Simulation summary

## the gas-phase ligand exchange TiH3Br + SiH4 → TiH4 + SiH3Br
ωB97X-D3(BJ) results
Ti-Br distance (reacting bond in the first reactant): 2.31 Å
Ti-Br Mayer bond order (reacting bond in the first reactant): 1.13
Hirshfeld charge on the Ti in the first reactant: 0.49 e
Si-H distance (reacting bond in the second reactant): 1.48 Å
Si-H Mayer bond order (reacting bond in the second reactant): 0.96
Hirshfeld charge on the Si in the second reactant: 0.29 e